We ran LC-ωPBE on an N(Si)2 dangling-bond defect near the interfaces of Si3N4 with the polar faces of GaN (2.7 Å into the amorphous Si3N4 from interface 1, the Ga face, (0001), of GaN against Si3N4, total charge 0, reaction: N• + H2 → N-H + H) (remark: one path at one site in one model; the bonds that change differ from those named; not checked against measurements) and found that its reaction energy ΔE_r with non-interacting reactants and non-interacting products is -0.36 eV.
We ran RPBE on a Si dangling bond (backed by two O and one Si) near the interface of SiO2 on Si(001) (model 2) (0.9 Å into the amorphous SiO2 from interface 1, total charge 0, reaction: Si• + HF → Si-F + H) (remark: one path at one site in one model; an end point may not be fully relaxed; not checked against measurements) and found that its reaction energy ΔE_r with non-interacting reactants and non-interacting products is -0.13 eV.
We ran r2SCAN+rVV10 on a Si dangling bond with three Si back-bonds in the near-interface region of Si(001) covered by HfSiO4 (0.5 Å into the Si from interface 2, the lower (001) face of Si against HfSiO4, total charge 0, reaction: Si• + H2 → Si-H + H) (remark: one path at one site in one model; an end point may not be fully relaxed; the same calculation in HSE06 missed its lab check) and found that its reaction energy ΔE_r with non-interacting reactants and non-interacting products is 1.17 eV.
We ran RPBE on a Ge dangling bond (backed by two Ge and one O) near the interface of Al2O3 on Ge(001) (0.3 Å into the Ge from interface 2, the lower (001) face of Ge against Al2O3, total charge 0, reaction: Ge• + H2 → Ge-H + H) (remark: one path at one site in one model; an end point may not be fully relaxed; not checked against measurements) and found that its reaction energy ΔE_r with non-interacting reactants and non-interacting products is 2.06 eV.